Within r2SCAN meta-GGA, tetragonal AlNiPt2 [#139] is found to have an E_compound − E_competing phases of 25 meV/atom and a DOS(EF) of 0.64 per eV per atom.

Within r2SCAN meta-GGA, MgNiSn [Pnma] is found to have an E_compound − E_competing phases of 56 meV/atom and a DOS(EF) of 0.32 per eV per atom.

Within r2SCAN meta-GGA, rhombohedral Fe2La3H15 [#160] is found to have an E_compound − E_competing phases of 2 meV/atom.

orthorhombic Cu4PdHo [#65] was studied in r2SCAN meta-GGA, where its E_compound − E_competing phases equals 32 meV/atom and its DOS(EF) equals 0.43 per eV per atom.

hexagonal ScNaO2 [#194] was studied in r2SCAN meta-GGA, where its E_compound − E_competing phases equals 18 meV/atom.

monoclinic Pt6Rh9Ti3H2 [#5] was studied in r2SCAN meta-GGA, where its E_compound − E_competing phases equals 25 meV/atom and its DOS(EF) equals 0.73 per eV per atom.

orthorhombic MnBrCl [#25] was studied in r²SCAN+rVV10, where its E_compound − E_competing phases equals 79 meV/atom.

tetragonal Au2Pd9Mg10 [#139] was studied in r2SCAN meta-GGA, where its E_compound − E_competing phases equals 11 meV/atom and its DOS(EF) equals 0.29 per eV per atom.